Simulation summary

formula; space group; case; functional; remark; result
tetragonal SrMg3SiN4; I41/a; V_Sr defect; DD-RSH-CAM; -; "(1-/2-) thermodynamic transition level above the valence band edge 1.16 eV; (1-/2-) thermodynamic transition level below the conduction band edge 3.25 eV"
monoclinic Cd3Se2S; Cc; Li_Cd defect, Wyck. 4a, frac. coords. 0 0.08 0; HSE06; -; "(1+/0) thermodynamic transition level above the valence band edge 0.06 eV; (1+/0) thermodynamic transition level below the conduction band edge 1.63 eV; (0/1-) thermodynamic transition level above the valence band edge 0.08 eV; (0/1-) thermodynamic transition level below the conduction band edge 1.61 eV"
high-temperature clinoenstatite (MgSiO3); C2/c; V_O defect, site (0.12, 0.25, 0.16), multiplicity 8, Wyckoff letter f; r²SCAN with HSE06 band edges; further charges may be stable; "(2+/0) thermodynamic transition level above the valence band edge 3.44 eV; (2+/0) thermodynamic transition level below the conduction band edge 3.14 eV"
monoclinic HfZrO4; Pc; nearest-neighbor Sc_Hf–Y_Hf pair, compositionally ordered alloy; PBE0; "the host may rearrange around Sc_Hf–Y_Hf(+2); the host may rearrange around Sc_Hf–Y_Hf(+1)"; (2+/1+) thermodynamic transition level above the valence band edge 0.81 eV
Na2MgSi5O12; P2/c; O vacancy, site 4g at 0.32 0.02 0.62; HSE06; -; "(2+/0) thermodynamic transition level above the valence band edge 3.81 eV; (2+/0) thermodynamic transition level below the conduction band edge 3.19 eV; (0/1-) thermodynamic transition level above the valence band edge 6.20 eV; (0/1-) thermodynamic transition level below the conduction band edge 0.80 eV; (1-/2-) thermodynamic transition level above the valence band edge 6.51 eV; (1-/2-) thermodynamic transition level below the conduction band edge 0.50 eV"
C-type Dy2O3; -; Co_i defect; HSE06; 4f levels left out; "(3+/2+) thermodynamic transition level above the valence band edge 0.70 eV; (3+/2+) thermodynamic transition level below the conduction band edge 4.78 eV; (2+/1+) thermodynamic transition level above the valence band edge 3.06 eV; (2+/1+) thermodynamic transition level below the conduction band edge 2.42 eV; (1+/0) thermodynamic transition level above the valence band edge 4.55 eV; (1+/0) thermodynamic transition level below the conduction band edge 0.93 eV"
monoclinic CdZnTe2; Cm; Dy_Cd defect, Wyck. 2a, frac. coords. 0.24 0 0.91; HSE06; 4f levels left out; "(1+/0) thermodynamic transition level above the valence band edge 1.82 eV; (1+/0) thermodynamic transition level below the conduction band edge 0.02 eV"
LiNbO3-type ZnGeO3; R3c; Cl on O's site; r²SCAN with HSE06 band edges; -; "(1+/0) thermodynamic transition level above the valence band edge 3.67 eV; (1+/0) thermodynamic transition level below the conduction band edge 0.01 eV"
baddeleyite-type HfO2; -; nearest-neighbor Lu_Hf–N_O pair; HSE06; "the host may rearrange around Lu_Hf–N_O(+2); the host may rearrange around Lu_Hf–N_O(+1)"; "(2+/1+) thermodynamic transition level above the valence band edge 1.63 eV; (2+/1+) thermodynamic transition level below the conduction band edge 4.06 eV"
Mg3Al2Si3O12 garnet; -; B_Si defect; HSE06; -; "(0/1-) thermodynamic transition level above the valence band edge 1.56 eV; (0/1-) thermodynamic transition level below the conduction band edge 5.50 eV"
monoclinic ZnAu2F8; P21/c; Fe_Zn defect; r²SCAN with HSE06 band edges; -; "(1+/0) thermodynamic transition level above the valence band edge 2.27 eV; (1+/0) thermodynamic transition level below the conduction band edge 1.65 eV"
orthorhombic ZnV2O6; Pbcn; H_i defect; r²SCAN with HSE06 band edges; -; "(1+/0) thermodynamic transition level above the valence band edge 2.63 eV; (1+/0) thermodynamic transition level below the conduction band edge 0.87 eV"
monoclinic ZrO2; -; nearest-neighbor Ga_Zr–F_i pair; PBE0; -; (0/2-) thermodynamic transition level above the valence band edge 2.45 eV
rhombohedral MgSnO3; R3c; V_Mg defect; HSE06; -; "(1-/2-) thermodynamic transition level above the valence band edge 1.64 eV; (1-/2-) thermodynamic transition level below the conduction band edge 2.50 eV"
BaSc2Si3O10; P21/m; Si on Sc's site; HSE06; -; "(1+/1-) thermodynamic transition level above the valence band edge 4.68 eV; (1+/1-) thermodynamic transition level below the conduction band edge 2.16 eV"
monoclinic RuAsTe; P21/c; V_Ru defect; HSE06; further charges may be stable; "(0/1-) thermodynamic transition level above the valence band edge 0.75 eV; (0/1-) thermodynamic transition level below the conduction band edge 0.89 eV; (1-/2-) thermodynamic transition level above the valence band edge 1.04 eV; (1-/2-) thermodynamic transition level below the conduction band edge 0.60 eV"